Calculated properties

Crystal & Symmetry & Theory & net magnetic moment μ [μ_B/atom] \\
\hline
rhombohedral Sr$_{14}$Sn$_3$As$_{12}$ & R3 & r2SCAN & 0.00 \\